Calculated properties

Task: estimate the rigid-ion Morse (force field) result for Mg4TiSnO8 (#216) (under +4.5% shear between [110] and [001]).
Answer: strain-induced change in total energy 6.309 meV atom⁻¹ and shear stress τ 4.003 GPa

Q: What does rev-vdW-DF2 give for a 2D sheet of CaSnSe2Te?
A: The average distance from each atom to its closest neighbor is 2.837 angstrom, the thickness t measured between outermost atomic centres is 7.117 angstrom, the a-axis length is 4.135 angstrom and the average distance from the Ca site to its 3 nearest neighbors is 2.758 angstrom.

Task: estimate the GGA-PBEsol result for alpha-titanium (#194).
Answer: mean magnitude of the group velocity on the Fermi surface 2.752 10⁵ m/s

Task: estimate the GFN1-xTB (tight binding) result for wurtzite GaAs (P63mc).
Answer: B0 56 GPa
In the lab, GaAs (zincblende, F-43m) shows a bulk modulus of 78.9 GPa (low-temperature limit).